DFT results

According to r2SCAN+rVV10, the reaction Si-H + H2S → Si-SH + H2 of one molecule with one Si-H bond in amorphous SiC:H with a hydrogen content of 42 at.% (simulation cell Si40C44H60) (one typical site, r(Si–H) = 1.51 Å, CN of attacked Si = 1 H + 3 C, CN of leaving H = 1 Si) (remark: the glass is a bond-switching model) has a zero-point correction to the energy of the molecule beside the bond before it reacts (relative to the free gas and the empty glass) of 0.09 eV, a zero-point correction to the transition-state energy (relative to the free gas and the empty glass) of 0.00 eV and a zero-point correction to the reaction energy (from the free gas and the empty glass, with the by-product removed to the gas) of -0.09 eV.